Simulation summary

Calculations on a neutral Sb-site vacancy in trigonal Sb2 Sc6 W1 (space group P31m, No. 157) (27-atom cell, from the pure elements) with vdW-DF3-opt1 (remark: doubtful: it includes the strain energy of another functional's geometry) yield a defect formation energy of 3.93 eV. With SevenNet-0 (machine-learned potential), we obtain for a neutral Sb-site vacancy (site 1 of 2) in monoclinic As5 In7 Sb2 (space group Cm, No. 8) (42-atom cell, from the pure elements) a defect formation energy of 1.01 eV. Calculations on neutral Pd on the Al site (4-fold site) in tetragonal Al2 La1 Pd2 (space group P4/nmm, No. 129) (30-atom cell, from the pure elements) with HSE06 (remark: doubtful: it includes the strain energy of another functional's geometry) yield a defect formation energy of 0.47 eV. With r2SCAN, we obtain for neutral Sc on the Ga site (site 2 of 3) in orthorhombic Ga5 In1 Sc6 (space group Immm, No. 71) (24-atom cell, from the pure elements) a defect formation energy of 0.67 eV.